Calculated properties

Within harmonic transition-state theory on rev-vdW-DF2, the dissociation step C2_ads → 2 C_ads on Mo(110) (remark: this method missed its lab check on barriers) is found to have a log10(kf/s⁻¹) at 200 °C of -5.2, a log10(kf/s⁻¹) at 300 °C of -2.0, a log10(kf/s⁻¹) at 400 °C of 0.3 and a log10(k_rev/s⁻¹) at 300 °C, per site at unit coverages of -1.3.
Within harmonic transition-state theory on rev-vdW-DF2, the surface reaction CH2C(CH2)CH2O* + O* ⟶ CH2C(CH2)CHO* + OH* on the Ru(0001) slab (remark: this method missed its lab check on barriers) is found to have a base-10 logarithm of the per-site forward rate constant in s⁻¹ at 200 °C and unit coverages of -2.6, a base-10 logarithm of the per-site forward rate constant in s⁻¹ at 300 °C and unit coverages of 0.2, a base-10 logarithm of the per-site forward rate constant in s⁻¹ at 400 °C and unit coverages of 2.2 and a log10(k_rev/s⁻¹) at 300 °C, per site at unit coverages of 2.9.